formula, system, theory, remark, ⁴⁷Ti principal hyperfine coupling constant (smallest in magnitude) [MHz], principal titanium-47 hyperfine parameter of intermediate magnitude [MHz], principal titanium-47 hyperfine parameter of greatest magnitude [MHz], a_iso^core(⁴⁷Ti) [MHz]
rutile (TiO2), "Ti vacancy, charge -1, spin 1/2, about C1 symmetry, nucleus: Ti with 6 O at 1.80 to 2.24 Å, 2.24 Å from the atom with the most spin", hybrid DFT (HSE06), this charge is never the stable one; the state is in doubt, -0.42, 0.88, 0.98, -0.07